Simulation summary

Calculations on Nb3SSe (space group Cmcm, no. 63) with LDA (remark: doubtful: it includes the strain energy of another functional's geometry) yield a formation energy of -0.77 eV per atom.